Relaxed structures from a DFT study of the reaction Cu(hfac)(vtms)* → Cu(CF3C(O)CC(CF3)O)(vtms)* + H* on Al-terminated θ-CuAl2(001) precovered with 21.9 Cu per nm²

They can include metastable forms and reference structures, such as a clean host or a free molecule. Learned potentials proposed many of the starting structures, and made any amorphous part.

A slab (Al80Cu70), relaxed in rev-vdW-DF2 with the first 60 atoms held:
150
Lattice="13.5152 0 0 0 13.5152 0 0 0 30" pbc="T T F"
Al 2.275 0.068 6
Al 5.474 0.428 6
Al 13.447 2.275 6
Al 3.131 2.635 6
Al 7.681 2.771 6
Al 10.88 3.131 6
Al 5.338 4.978 6
Al 8.537 5.338 6
Al 13.087 5.474 6
Al 2.771 5.834 6
Al 10.744 7.681 6
Al 0.428 8.041 6
Al 4.978 8.177 6
Al 8.177 8.537 6
Al 2.635 10.384 6
Al 5.834 10.744 6
Al 10.384 10.88 6
Al 0.068 11.24 6
Al 8.041 13.087 6
Al 11.24 13.447 6
Cu 0 0 7.218
Cu 9.461 1.352 7.218
Cu 5.406 2.703 7.218
Cu 1.352 4.055 7.218
Cu 10.812 5.406 7.218
Cu 6.758 6.758 7.218
Cu 2.703 8.109 7.218
Cu 12.164 9.461 7.218
Cu 8.109 10.812 7.218
Cu 4.055 12.164 7.218
Al 3.987 0.924 8.435
Al 7.186 1.284 8.435
Al 11.736 1.419 8.435
Al 1.419 1.779 8.435
Al 9.393 3.627 8.435
Al 12.591 3.987 8.435
Al 3.627 4.122 8.435
Al 6.826 4.482 8.435
Al 1.284 6.33 8.435
Al 4.482 6.69 8.435
Al 9.033 6.826 8.435
Al 12.232 7.186 8.435
Al 6.69 9.033 8.435
Al 9.889 9.393 8.435
Al 0.924 9.529 8.435
Al 4.122 9.889 8.435
Al 12.096 11.736 8.435
Al 1.779 12.096 8.435
Al 6.33 12.232 8.435
Al 9.529 12.591 8.435
Cu 0 0 9.653
Cu 9.461 1.352 9.653
Cu 5.406 2.703 9.653
Cu 1.352 4.055 9.653
Cu 10.812 5.406 9.653
Cu 6.758 6.758 9.653
Cu 2.703 8.109 9.653
Cu 12.164 9.461 9.653
Cu 8.109 10.812 9.653
Cu 4.055 12.164 9.653
Al 2.291 0.109 10.614
Al 7.693 2.715 10.74
Al 2.8 5.852 10.729
Al 0.429 8.094 10.659
Al 4.944 8.169 10.694
Al 11.273 13.424 10.709
Al 13.439 2.279 10.839
Al 5.509 4.965 10.83
Al 13.08 5.431 10.757
Al 8.587 5.474 10.809
Al 2.582 10.42 10.811
Al 10.359 10.731 10.822
Al 5.831 10.861 10.775
Al 5.528 0.454 10.874
Al 10.871 3.148 10.898
Al 10.724 7.678 10.921
Al 0.054 11.219 10.857
Al 3.235 2.709 10.965
Al 8.128 8.572 10.951
Al 8.1 13.06 10.96
Cu 1.373 4.041 12.139
Cu 2.542 8.127 12.117
Cu 0.168 13.507 12.149
Cu 9.47 1.395 12.191
Cu 10.864 5.449 12.219
Cu 12.182 9.33 12.216
Cu 3.914 12.284 12.162
Cu 5.553 2.801 12.301
Cu 6.77 6.834 12.254
Cu 8.03 10.796 12.262
Cu 3.887 4.785 12.637
Cu 5.808 9.278 12.612
Cu 10.144 12.392 12.599
Cu 7.919 4.09 12.712
Cu 13.345 6.984 12.665
Cu 2.512 0.944 12.827
Al 11.623 0.854 13.318
Al 3.472 10.059 13.39
Al 12.499 11.549 13.377
Al 1.966 6.088 13.53
Al 4.548 7.319 13.534
Al 4.829 0.659 13.561
Al 0.551 2.171 13.58
Al 12.819 4.65 13.595
Al 8.861 6.226 13.648
Al 10.068 9.988 13.576
Al 5.928 11.56 13.583
Al 7.5 1.777 13.7
Al 10.216 3.451 13.722
Al 0.743 9.174 13.734
Al 1.773 12.21 13.715
Al 11.357 7.445 13.909
Al 5.973 5 13.967
Al 7.598 8.72 14.012
Al 3.246 2.939 14.091
Al 8.342 12.542 14.163
Cu 13.332 0.124 14.935
Cu 9.814 1.097 14.912
Cu 12.223 2.523 15.117
Cu 0.241 6.617 15.143
Cu 2.702 7.955 15.143
Cu 5.081 9.522 15.131
Cu 10.853 12.254 15.083
Cu 5.67 2.592 15.215
Cu 7.973 4.115 15.209
Cu 3.635 5.44 15.182
Cu 1.228 4.232 15.265
Cu 6.336 0.08 15.376
Cu 9.513 8.13 15.409
Cu 4.245 11.98 15.364
Cu 2.301 10.391 15.52
Cu 11.54 9.769 15.58
Cu 0.01 11.269 15.576
Cu 1.597 1.782 15.778
Cu 7.537 6.496 15.827
Cu 3.902 0.906 15.868
Cu 9.89 5.708 15.934
Cu 9.086 10.545 15.881
Cu 12.178 4.862 15.988
Cu 5.205 7.216 15.952
Cu 6.726 11.262 15.973
Cu 0.331 8.857 16.117
Cu 1.972 12.861 16.06
Cu 7.898 1.877 16.223
Cu 10.085 3.266 16.183
Cu 11.757 7.368 16.33
Cu 3.542 3.331 16.429
Cu 5.738 4.769 16.37
Cu 7.173 8.87 16.374
Cu 8.623 12.972 16.456
